[r2SCAN] CaAl2Se2S2 (Cccm): C11 = 130 GPa, C12 = 18.7 GPa, C13 = 24.0 GPa, C22 = 66.8 GPa, C23 = 18.3 GPa, C33 = 65.7 GPa
[r2SCAN] ZrCo2SiB (I4mm): reflectivity at 450 nm = 44 %, reflectivity at 550 nm = 48 %, reflectivity at 633 nm = 52 %, reflectivity at 650 nm = 53 %
[r2SCAN] GeP3 (R-3m, #166): avg. Bader vol. (Ge) = 16.5 Å3, avg. Bader vol. (P) = 18.7 Å3
[r2SCAN] La8Ru3Ir (Cm, #8): number of electrons in occupied 5d states per Ir atom = 8.0, centre of gravity of the occupied Ir 5d states with respect to the Fermi energy = -2.87 eV
[r2SCAN] Zr4TaZn3 (P4/mmm, #123): logarithmic volume derivative of the magnetic moment = 6.29, modulus of hydrostatic compression = 114 GPa
[r2SCAN] TaRh2Pt4 (C2/m, #12): free-carrier plasma energy without interband screening = 3.92 eV, smallest eigenvalue of the unscreened plasma frequency tensor = 3.35 eV, plasmonic quality factor −ε1/ε2 at 633 nm = 0.40, opaque-surface solar absorptance α_sol = 30 %, VLT (10 nm film) = 14 %, spectral width of the hyperbolic regime = 0.00 eV
[r2SCAN+U] Sr3Cr2ZrO9 (C2, #5): electric field gradient (EFG) Vzz at chromium nuclei = -6.77 ×10²¹ V/m², EFG asymmetry parameter η at the Cr site = 0.22, unsigned quadrupole coupling constant (QCC) of Cr = 24.5 MHz, highest-frequency Cr NQR line = 12.4 MHz, electric field gradient (EFG) Vzz at zirconium nuclei = -1.83 ×10²¹ V/m², EFG asymmetry parameter η at the Zr site = 0.98
[r2SCAN+rVV10 shifted to the HSE06 gap] Au2SeBr3 (P-1): theoretical absorption onset relative to the band gap = 0.10 eV, lowest photon energy with direct absorption coefficient α_dir ≥ 10 μm⁻¹ = 0.98 eV, direct optical absorption coefficient α at λ = 589 nm = 30 per μm, ideal solar conversion efficiency of a 0.5 micron thick PV cell without phonon-assisted absorption = 23.3 %
[r2SCAN] C14 Laves phase YbCd2: E_f = -0.36 eV atom⁻¹
[r2SCAN] CaNi2Sn (R-3m, #166): mean atomic volume = 19.8 Å3/atom
[r2SCAN] Ir3Zn (I4/mmm), 193Ir Mössbauer spectrum: mean isomer shift δ with respect to metallic iridium = -0.08 mm/s
[r2SCAN] Ti6Sn2ON (C2/m, #12): Ti 3d partial density of states at the Fermi level per eV per Ti atom = 0.96, Sn 5s partial density of states at the Fermi level per eV per Sn atom = 0.010, Sn 5p partial density of states at the Fermi level per eV per Sn atom = 0.15, O 2p partial density of states at the Fermi level per eV per O atom = 0.074, N 2p partial density of states at the Fermi level per eV per N atom = 0.071
[r2SCAN] Tl2SrTe2 (R-3m): r2SCAN band gap without spin-orbit coupling = 1.36 eV
[r2SCAN+rVV10] Cs5PS4Cl2 (Amm2, #38): E_f = -1.53 eV atom⁻¹
[r2SCAN+rVV10] FrHPo (Amm2, #38): free-carrier plasma energy without interband screening = 3.67 eV, smallest eigenvalue of the unscreened plasma frequency tensor = 0.42 eV, lowest-energy plasmon = 3.13 eV, threshold photon energy ħω_ib for interband absorption = 3.50 eV, transparency bandwidth above the plasmon resonance = 0.37 eV, opaque-surface solar absorptance α_sol = 62 %
[r2SCAN] BaPtAg (P-6m2): Ba 5d partial density of states at the Fermi level per eV per Ba atom = 0.29, Pt 5d partial density of states at the Fermi level per eV per Pt atom = 0.24, Ag 4d partial density of states at the Fermi level per eV per Ag atom = 0.069
[r2SCAN] V12WSi3 (Pmmm, #47): volume-normalized absorption cross section of a small nanosphere in water (400–700 nm) = 11 μm²/μm³, volume-normalized absorption cross section of a small nanosphere in water (700–1350 nm) = 3.3 μm²/μm³
[r2SCAN] Sc6GaBi2 (P-62m, #189): reflectivity at 450 nm = 41 %, reflectivity at 550 nm = 41 %, reflectivity at 633 nm = 50 %, reflectivity at 650 nm = 50 %
[r2SCAN] Ca2LaBiO6 (P21/c, #14): E_f = -2.59 eV atom⁻¹
[r2SCAN] NiIrGe2 (P21/m, #11): ε′(633 nm) = 6.9, imaginary part of the relative permittivity at 633 nm = 18
[r2SCAN] Ca2NiAl4Sn2 (I4/mmm, #139): number of electrons in occupied 5p states per Sn atom = 3.5, centre of gravity of the occupied Sn 5p states with respect to the Fermi energy = -2.74 eV
[r2SCAN] Zn6Ga12Sn (R-3m, #166): lightness in the CIE L*a*b* color space = 93, a* = 0.00, b* (CIELAB color) = 0.00, colour coordinate C* (CIELAB) = 0.00
[r2SCAN + SOC] Na2UO2Cl4 (C2/m): SOC-induced valence-band spin splitting = 0.00 meV, valence-band spin-splitting strength αv = 0.00 eV Å, conduction-band spin splitting Δc = 0.00 meV, spin-splitting coefficient αCB = 0.00 eV Å
[r2SCAN] LaCo6Sn4 (P-6m2, #187): shortest Co–Co distance = 2.41 angstrom, minimum cobalt–tin bond distance d_min = 2.55 angstrom, minimum lanthanum–tin bond distance d_min = 3.19 angstrom
[r2SCAN+rVV10] VSbF10 (P-1): bulk-to-shear modulus ratio = 2.17, longitudinal elastic wave velocity (vl) = 2.61 km s⁻¹, speed of sound (transverse waves) = 1.39 km s⁻¹, average sound velocity = 1.56 km s⁻¹, Debye temp. = 191 K, κ_min = 0.51 W/m-K
[r2SCAN+rVV10] C16H20CuN4O6 (P-1, #2): spin splitting between the valence band edges = 0.14 eV, energy separation between the spin-up and spin-down conduction band minima = 1.13 eV
[r2SCAN] Zr4PdGa (P4/mcc, #124): average net Bader charge per Zr atom = 0.78 e, average net Bader charge per Pd atom = -1.58 e, average net Bader charge per Ga atom = -1.55 e
[r2SCAN] PdPt4Ag (P4/mmm, #123): interband part of Im ε(ω) at a photon energy of 0.5 eV = 156, interband part of Im ε(ω) at a photon energy of 0.75 eV = 84, interband part of Im ε(ω) at a photon energy of 1 eV = 55, interband part of Im ε(ω) at a photon energy of 1.25 eV = 41, interband part of Im ε(ω) at a photon energy of 1.5 eV = 33, interband part of Im ε(ω) at a photon energy of 2 eV = 19
[r2SCAN+rVV10] Ag(C8H6ON4S)(PF6) (Cm, #8): electric field gradient (EFG) Vzz at silver nuclei = 16.0 ×10²¹ V/m², EFG asymmetry parameter η at the Ag site = 0.23, electric field gradient (EFG) Vzz at phosphorus nuclei = -0.99 ×10²¹ V/m², EFG asymmetry parameter η at the P site = 0.16, electric field gradient (EFG) Vzz at oxygen nuclei = 16.0 ×10²¹ V/m², EFG asymmetry parameter η at the O site = 0.13
[r2SCAN] Ca4Au3In (Pmmm, #47): ε′(633 nm) = -8.6, imaginary part of the relative permittivity at 633 nm = 4.4
[r2SCAN] VNi3Pd2 (Cmmm, #65): avg. spin mag. moment per V integration sphere = 0.15 μB
[r2SCAN + SOC] Cs3ZnBr5 (I4/mcm): SOC-induced valence-band spin splitting = 0.00 meV, valence-band spin-splitting strength αv = 0.00 eV Å, conduction-band spin splitting Δc = 0.00 meV, spin-splitting coefficient αCB = 0.00 eV Å